Simulation summary

adsorbate-free Ir(111), surface Ir atom (bonded to H and 9 Ir, and to Si of the adsorbate; 0.2 Å above the adsorbate-free surface's top heavy atom) beside reacted SiH2 (split into SiH (on Ir) and H (on Ir)), areal coverage of 0.98 per square nanometer; r2SCAN ΔSCF on r2SCAN+rVV10 geometries (remark: its lab check passed, but had no case like this; other products may be lower); Fermi-referenced Ir 4f7/2 XPS binding energy calibrated to a single measured peak 60.74 eV; binding energy offset of the iridium 4f7/2 photoemission peak from the substrate's own peak -0.07 eV; initial-state contribution to the Ir 4f7/2 core-level shift relative to the substrate peak -0.32 eV; Ir 4f7/2 final-state shift vs. the substrate line 0.25 eV
the gas-phase dissociation Al(NH3) → Al + NH3; r2SCAN-D4//ωB97X-D3(BJ) (remark: not checked against measurements; a structure keeps a stray imaginary mode); 0 K bond dissociation energy 0.56 eV
NH2/NH-terminated amorphous Si3N4 (4.3 NH2/nm², 4.3 NH/nm²), reaction [C5H7O2]* + MoCl5 → Cl* + [C5H7O2]MoCl4 at a full inhibitor layer of acetylacetone (enol) (bound by Hacac + NH2* → C5H7O2* + NH3; 3.4 per nm²), slab cell with a surface area of 1.16 nm²; r2SCAN+rVV10 (remark: not checked against measurements; a higher saddle may lie on the way; from a constrained structure, not a true saddle; its edge-sharing tetrahedra may be unusually reactive; one patch of a glass that a learned potential made; the slab has a lower form); saddle-point energy relative to the isolated reactants 2.57 eV; E_a from the adsorbed state 4.07 eV
nickel at the Σ7 (21-30)[0001] symmetric tilt grain boundary in hcp ruthenium, 0.61 nm² per solute atom; r²SCAN (remark: this method missed its lab check); minimum segregation energy over all sites, relative to a substitutional site in bulk Ru (negative if bound) -0.55 eV
ScBr on the Al/Sc-terminated (111) surface of Al3Sc at an initial N coverage of 12.1 atoms nm⁻², lateral cell area: 1.16 nm²; rev-vdW-DF2 (remark: the surface itself rearranges; the layer rearranges into a higher form than its reference, and a lower one may exist; the layer has a lower arrangement that the search missed; may include a further rebuilding of the surface); adsorbate net charge from Bader charge analysis 1.02 e; work function change upon adsorption, ΔΦ -0.31 eV; highest unscaled harmonic adsorbate frequency ω_max 371 cm⁻¹
bare, unpassivated NiSi(010) (space group No. 62, Pnma setting, b shortest), C atom (in C2H5; bonded to 3 H and C) of reacted ZnEt2 (split into C2H5Zn (on Ni and Si) and C2H5 (on Si)), areal coverage of 0.44 per square nanometer; PBEsol ΔSCF on r2SCAN+rVV10 geometries (remark: its lab check passed, but had no case like this; the thin slab distorts; the surface is metastable, as it has a lower form; other products may be lower); Fermi-referenced C 1s XPS binding energy calibrated to a single measured peak 284.28 eV
a-In–Ga–Zn–O with cation ratio In:Ga:Zn = 5:1:3, Zn atom (bonded to 4 O; 3.90 Å from the defect) at an O vacancy holding one H (charge +1; as H on metal; the missing O was bonded to 3 In and 1 Zn; nearest metals In at 2.0 Å, In at 2.2 Å, Zn at 2.2 Å, In at 2.7 Å and In at 3.5 Å); r²SCAN (remark: not checked against measurements; a learned potential made the glass; without the cell's charged background, about 0.2 eV higher per unit of positive charge; with the core hole its sign may differ); initial-state ΔBE(Zn 1s) vs. the Zn mean in the defect-free film 0.19 eV; Zn 1s binding energy shift in the initial-state approximation, relative to the same atom without the defect -0.01 eV
F_O defect in a-In-Ga-Zn-O with a cation ratio of In:Ga:Zn = 1:3:2, at an O site with original bond lengths of 1.86, 1.87 and 2.19 Å (Ga–O) and 2.30 Å (In–O); HISS (remark: a learned potential made the glass; not checked against measurements; one site in one model); reaction energy ΔE for V_O (charge 0) + ½F2 → filled site (charge +1) with E_F at the conduction band minimum (negative if favourable) -3.76 eV; reaction energy ΔE for V_O (charge +2) + ½F2 → filled site (charge +1) with E_F at the conduction band minimum (negative if favourable) -5.14 eV
first transition state in the aqueous cleavage of the Si-Ge bond of SiH2(GeH3)-GeH3 (a cluster model of SiGe) by water (helped by ethylenediamine), 3 further explicit waters, etchant at 1 mol/L, associative path; at this point: Si-O forms; B3LYP-D4/C-PCM; length of the Si–Ge bond to the leaving group 2.385 angstrom; imaginary frequency magnitude 116 cm⁻¹; forming Si–O bond distance 2.388 angstrom; angle between the incoming and leaving groups at the reaction center 84 deg
pair of bare Ru(0001) and, as its reference, amorphous SiO2 with 4.1 OH/nm², initial uptake of tricarbonyl(trimethylenemethane)ruthenium after the inhibitor 1-hexyne (100 Pa; a layer with a one-molecule gap in each cell wherever it stays), precursor supplied at 10 Pa; transition-state theory on optB88-vdW//r2SCAN+rVV10 (no better than guessing on published processes) (remark: r2SCAN+rVV10 missed its lab check on sticking probabilities; first steps on ideal surfaces, not a film's selectivity; one patch of a glass that a learned potential made; the limits are for a further step that takes 1 s or no time; the reference surface relaxed to a lower form; the slab has a lower form; this approach missed its lab check on selectivity; uptake on Ru(0001) is rough); lower bound on log10 of the ratio of uptake rates, Ru(0001) to SiO2, at 250 °C -22.1; lower bound on log10 of the ratio of uptake rates, Ru(0001) to SiO2, at 350 °C -18.4; upper bound on log10 of the uptake-rate ratio, Ru(0001) to SiO2, at 250 °C -19.8; upper bound on log10 of the uptake-rate ratio, Ru(0001) to SiO2, at 350 °C -14.5
a-In–Ga–Zn–O with cation ratio In:Ga:Zn = 2:3:1, O atom (bonded to 2 In, 1 Ga and 1 Zn at 1.88 to 2.21 Å), non-defective cell, melt-quench realization 2; r2SCAN with semicore states (remark: such values missed their lab check; a learned potential made the glass); ¹⁷O quadrupole coupling C_Q (eQV_zz/h) 2.44 MHz
(101) face of alpha-cristobalite SiO2 carrying 4.9 hydroxyls per square nanometre as single silanols, N atom (in C8H21HfN2O2; bonded to 2 C and Hf; one of 2 alike) of the adsorbed product of the step O-Hf(NEtMe)3* + glycol → O-Hf(NEtMe)2(OCH2CH2OH)* + HNEtMe (earlier: Hf(NEtMe)4 binds at O-H and loses NEtMe as HNEtMe), areal coverage of 0.61 per square nanometer; r2SCAN ΔSCF on r2SCAN+rVV10 geometries (remark: not checked against measurements; the product may have lower forms); ΔBE(N 1s) relative to N bonded to 2 C and 1 Hf in Hf(NEtMe)4(g) 0.24 eV; N 1s BE shift due to initial-state effects, relative to N coordinated by 2 C and Hf in gas-phase TEMAH 0.70 eV; screening contribution to the N 1s binding energy shift with respect to N bound to 2 C and Hf in gaseous TEMAH -0.46 eV
gaseous HBr, name: hydrogen bromide; CCSD(T)//ωB97X-D3(BJ) (remark: not checked against measurements); adiabatic ionization energy 11.53 eV
6-cation-layer rutile (P42/mnm) GeO2(100) slab in vacuum, unpassivated; PBEsol on r2SCAN+rVV10 geometries (remark: not checked against measurements); E_surf (mean of both faces) 1.0 J m⁻²; formation energy from the bulk rutile polymorph (P42/mnm) 272.4 meV per cation; vacuum-level difference ΔE_vac between the two sides (absolute value) 0.00 eV
solid Al(hfac)3, molecular crystal, P21/c symmetry, primitive-cell Z = 4, hypothetical structure with the Cr analogue as template; rev-vdW-DF2 (remark: this method missed its lab check on differences between like compounds; this functional's sublimation energies depend on the pseudopotentials); E_sub (no ZPE or thermal corrections) 121.3 kJ mol⁻¹; Δ_subH at 298 K 115.5 kJ mol⁻¹; E(unrelaxed isolated molecule) − E(crystal per molecule) 127.9 kJ mol⁻¹; negative of the monomer deformation energy in the crystal (−E_def) -6.6 kJ mol⁻¹
AlN(10-10) passivated with one NH2 group on every outermost Al and one H atom on every outermost N, band of the antisymmetric Al-N stretch of NH bonded to three Al (mixed with the skeletal bend at NH bonded to three Al; skeletal bend at Al bonded to four N; 9 modes per cell), A_cell = 0.9 nm²; GGA-PBEsol (remark: not checked against measurements; rough, from few k-points); I_IR per cell (in-plane, x + y) 3200 km/mol